1. HfRuFeGa [F-43m], (110) slab, thickness t = 4.3 Å: HISS magnetic moment 0.67 μB per atom
2. β-Co: HSE06 magnetic moment 1.81 μB per atom [lab value: saturation moment per atom = 1.7 μB (fcc, bulk phase value)]
3. Cr3Si4 [I4/mmm], (110) slab, thickness t = 4.3 Å: PBEsol magnetic moment 0.20 μB per atom
4. NpTe [Fm-3m], (110) slab, thickness t = 6.5 Å: PBEsol+SOC (remark: doubtful) magnetic moment 2.05 μB per atom
5. NdIrSi3 [I4mm]: rVV10+U magnetic moment 0.61 μB per atom
6. Hf3Ir3Co3Al2In [Imm2]: BLYP magnetic moment 0.25 μB per atom
7. FePtMn2Ni4 [Amm2]: MVS magnetic moment 1.70 μB per atom
8. GdCuO2 [R-3m], (11-20) slab, thickness t = 5.4 Å: PBEsol magnetic moment 1.75 μB per atom